DFT results

crystal	case	functional	remark	result
gas-phase dissociation GeF4(NHMe2)⁺ (in loosely held pieces) → GeF3(NHMe2)⁺ + F	-	ωB97M-V//ωB97X-D3(BJ)	not checked against measurements	energy change on dissociation at 0 K 2.87 eV
arsenic–bromine neutral-atom pair in isolation	lowest-energy electronic solution found, vs. two non-interacting atoms	scalar-relativistic ωB97M-V	not checked against measurements	interaction energy ΔE_int at 0.6 Å 1052.2 eV; interaction energy ΔE_int at 0.7 Å 583.1 eV; interaction energy ΔE_int at 0.8 Å 340.1 eV; interaction energy ΔE_int at 0.9 Å 210.2 eV; interaction energy ΔE_int at 1 Å 135.3 eV; interaction energy ΔE_int at 1.1 Å 88.81 eV